Calculated properties

Q: What does DFT-r2SCAN give for SrTl (Pm-3m)?
A: The wavelength (dip in reflectance) is 530 nm and the reflectance (dip in reflectance) is 45 %.

Task: estimate the r2SCAN+U shifted to the HSE06 gap result for Fe2P2O7 (C2/m).
Answer: refractive index at 589 nm (at 31° from a) 1.73, refractive index at 589 nm (at 10° from b) 1.75 and refractive index at 589 nm (at 46° from c) 1.76

Task: estimate the DFT-r2SCAN result for Pd5Zn (R32).
Answer: calculated band gap 0.00 eV

Q: What does DFT-r2SCAN give for ordered CaIn0.8Ga0.2 (P4/mmm)?
A: The volume is 27.5 Å³ per atom.

Q: What does DFT-r2SCAN give for ordered LaGa1.5Al0.5 (Fmmm)?
A: The mean Bader charge (La) is 1.45 e, the mean Bader charge (Ga) is -1.17 e and the mean Bader charge (Al) is 0.63 e.

Q: What does r2SCAN+rVV10 give for CaZrSb2 (R-3m)?
A: The resistivity times mean free path along worst axis is 66.4 ×10⁻¹⁶ Ω m².

Q: What does DFT-r2SCAN give for Rb3CaZn2F9 (P-3m1)?
A: The bulk modulus is 72 GPa.

Q: What does DFT-r2SCAN give for Ca4Ag3In (Pmm2)?
A: The mean Bader charge (Ca) is 1.34 e, the mean Bader charge (Ag) is -1.35 e and the mean Bader charge (In) is -1.32 e.

Task: estimate the DFT-r2SCAN result for Ba5Au2Ga (I4/mcm).
Answer: formation energy -0.52 eV per atom

Q: What does DFT-r2SCAN give for YCuS2 (Pnma)?
A: The elastic constant (C11) is 112 GPa, the elastic constant (C12) is 46.4 GPa, the elastic constant (C13) is 63.3 GPa, the elastic constant (C22) is 135 GPa, the elastic constant (C23) is 48.4 GPa and the elastic constant (C33) is 135 GPa.

Q: What does DFT-r2SCAN give for Sc8CN3 (R-3m)?
A: The colour CIELAB (L*) is 66, the colour CIELAB (a*) is 7, the colour CIELAB (b*) is 17 and the colour CIELAB (C*) is 19.

Task: estimate the DFT-r2SCAN result for Ti3Ta3Ir2 (R32).
Answer: mean Bader basin volume (Ti) 10.2 Å³, mean Bader basin volume (Ta) 16.4 Å³ and mean Bader basin volume (Ir) 24.9 Å³